First-principles data

SnO (tin monoxide) (Pmn21, no. 31), atomically thin sheet, 2 layers thick
functional: rVV10
ionization potential: 5.31 eV
experiment: SnO (P4/nmm): ionisation energy = 4.65 eV (film, p-type, measured in air, photoelectron spectroscopy in air)

neighborite (sodium magnesium fluoride), (001)-oriented surface, film thickness 8.0 Å
functional: DFT (r2SCAN)
ionization potential: 8.41 eV

ordered Zr0.5Ti0.5O2, film with its surfaces parallel to the (100) planes, about 8 Å thick, with selenium in place of the outermost oxygen
functional: PBE+U
ionization potential: 6.96 eV

SnGeS4, sheet
functional: DFT-PBE
ionization potential: 5.83 eV